Simulation summary

amorphous HfO₂ surface with an OH density of 6.7 nm⁻², dimethylbis(methylcyclopentadienyl)hafnium adsorbed on a full inhibitor layer of aniline (bound by aniline + OH* → C6H6N* + H2O; 4.2 per nm²), in-plane cell area 1.19 nm², pressure of the gas 10 Pa by transition-state theory on rev-vdW-DF2//r2SCAN+rVV10 (remark: not checked against measurements; crowded by its periodic images; one patch of a glass that a learned potential made; with estimated vibrations) -> log10 of the equilibrium site occupancy (fraction of sites) by the intact molecule at 250 °C, neglecting reactions -9.2
amorphous SiO₂ surface with an OH density of 4.1 nm⁻², dichlorodimethylsilane adsorbed, in-plane cell area 1.45 nm², pressure of the gas 10 Pa by transition-state theory on HSE06-D3(BJ)//r2SCAN+rVV10 (remark: not checked against measurements; one patch of a glass that a learned potential made; the slab has a lower form) -> log10 of the equilibrium site occupancy (fraction of sites) by the intact molecule at 250 °C, neglecting reactions -4.1
amorphous Al2O3 with 7.2 OH per nm², bis(cyclopentadienyl)dihydridomolybdenum adsorbed on a full inhibitor layer of acetylacetone (enol) (bound by Hacac + OH* → C5H7O2* + H2O; 3.6 per nm²), 1.11 nm² cell, gas at 10 Pa by transition-state theory on r2SCAN+rVV10 (remark: not checked against measurements; one patch of a glass that a learned potential made; the slab has a lower form; with estimated vibrations) -> log10 of the equilibrium site occupancy (fraction of sites) by the intact molecule at 250 °C, neglecting reactions -7.8
hydroxylated m-ZrO₂(1̄11) slab carrying 4.5 bridging OH per nm², MoO2Cl2 adsorbed on a full inhibitor layer of bis(dimethylamino)dimethylsilane (bound by SiMe2(NMe2)2 + H* → SiC4H12N* + C2H7N; 2.3 per nm²), in-plane cell area 1.33 nm², pressure of the gas 10 Pa by transition-state theory on HSE06-D3(BJ)//r2SCAN+rVV10 (remark: not checked against measurements; the reference layer relaxed to a lower form; with estimated vibrations) -> log10 of the equilibrium site occupancy (fraction of sites) by the intact molecule at 400 °C, neglecting reactions -9.9
amorphous Si₃N₄ film surface with NH₂ and NH site densities of 4.3 and 4.3 nm⁻², respectively, methoxo(methyl)bis(methylcyclopentadienyl)hafnium adsorbed on a full inhibitor layer of acetylacetone (enol) (bound by Hacac + NH2* → C5H7O2* + NH3; 3.4 per nm²), less one molecule per cell,, in-plane cell area 1.16 nm², pressure of the gas 10 Pa by transition-state theory on ωB97M-V//r2SCAN+rVV10 (remark: not checked against measurements; one patch of a glass that a learned potential made; the slab has a lower form; with estimated vibrations) -> log10 of the equilibrium site occupancy (fraction of sites) by the intact molecule at 250 °C, neglecting reactions -5.3
amorphous TiO₂ surface with an OH density of 4.1 nm⁻², HfCl4 adsorbed on a full inhibitor layer of trimethoxy(propyl)silane (bound by Si(nPr)(OMe)3 + H* → SiC5H13O2* + CH4O; 2.0 per nm²), less one molecule per cell,, in-plane cell area 1.46 nm², pressure of the gas 10 Pa by transition-state theory on r2SCAN+rVV10 (remark: not checked against measurements; one patch of a glass that a learned potential made; with estimated vibrations) -> log10 of the equilibrium site occupancy (fraction of sites) by the intact molecule at 250 °C, neglecting reactions 0.0
bare Ru(0001), tetrakis(dimethylamido)hafnium adsorbed on a full inhibitor layer of diethyl sulfide (bound by Et2S → C2H5S* + C2H5*; 2.5 per nm²), less one molecule per cell,, 1.57 nm² cell, gas at 10 Pa by transition-state theory on optB88-vdW//r2SCAN+rVV10 (remark: not checked against measurements; with estimated vibrations) -> log10 of the equilibrium site occupancy (fraction of sites) by the intact molecule at 250 °C, neglecting reactions -3.0
bare TiN(100), SiH2I2 adsorbed, 1.16 nm² cell, gas at 10 Pa by transition-state theory on optB88-vdW//r2SCAN+rVV10 (remark: not checked against measurements) -> log10 of the equilibrium site occupancy (fraction of sites) by the intact molecule at 250 °C, neglecting reactions 0.0